DFT results

Compound  Space group  Case  Method  Remark  Result
Pd$_5$Zn$_6$  C2/m, monoclinic  -  HSEsol  -  density of states within about 0.4 eV of the Fermi energy 0.238 states/eV per atom
AgSn$_2$GeAs$_4$  I-42m, tetragonal  neutral Ge-on-Sn antisite ($\mathrm{Ge_{Sn}}$), 32 atoms per supercell  r²SCAN+rVV10  -  density of states within about 0.4 eV of the Fermi energy 0.319 states/eV per atom
Hf$_5$In$_3$  P6$_3$/mcm, hexagonal  -  HISS  -  density of states within about 0.4 eV of the Fermi energy 0.575 states/eV per atom
YTaAl  P4/nmm, tetragonal  neutral Y monovacancy ($\mathrm{V_{Y}}$), 24 atoms per supercell  r²SCAN+SOC  -  density of states within about 0.4 eV of the Fermi energy 0.831 states/eV per atom
MnCoPt$_4$Ni$_8$  P-1, triclinic  -  HSE  doubtful: the run may have ended in a false, metastable or unconverged electronic or spin state  density of states within about 0.4 eV of the Fermi energy 0.295 states/eV per atom; spin polarization ratio near the Fermi energy -18.11 %; maximum atom-resolved spin moment 4.123 Bohr magnetons
α-diplatinum silicide  -  Ga substituting for Pt ($\mathrm{Ga_{Pt}}$), dopant: Ga, 12.5%  TM  -  density of states within about 0.4 eV of the Fermi energy 0.385 states/eV per atom
Hf$_2$Ta$_2$C$_3$  R3m, rhombohedral  -  MVS  doubtful: the average over energy may be far from the value at the Fermi level itself, and can even change the other way  density of states within about 0.4 eV of the Fermi energy 0.343 states/eV per atom
BaCu$_2$GaS$_4$  I-42m, tetragonal  -  HISS  -  density of states within about 0.4 eV of the Fermi energy 0.326 states/eV per atom
BaPdCuSb$_2$  P4/nmm, tetragonal  neutral C interstitial defect ($\mathrm{C_{i}}$), 30 atoms per supercell  GGA-PBEsol  -  density of states within about 0.4 eV of the Fermi energy 0.391 states/eV per atom
PtCoO2  R-3m  Te substituting for Pt, 1 in 7  r²SCAN  -  density of states within about 0.4 eV of the Fermi energy 0.327 states/eV per atom
Pt$_2$Te$_3$  C2/m, monoclinic  W substituting for Pt ($\mathrm{W_{Pt}}$) (next to 3 Pt and 3 Te), 1 of 12 replaced  r²SCAN  -  density of states within about 0.4 eV of the Fermi energy 0.320 states/eV per atom
RhAg$_8$  I4/mmm, tetragonal  neutral Ag monovacancy ($\mathrm{V_{Ag}}$) (next to 10 Ag and 2 Rh), 27 atoms per supercell  r²SCAN+D3(BJ)-ATM  -  density of states within about 0.4 eV of the Fermi energy 0.459 states/eV per atom